Calculated properties

Cu2InGaO4 (No. 164), +2.4% biaxial strain in (0001), no Poisson relaxation / HSE06 / calculated E_g^dir 2.537 eV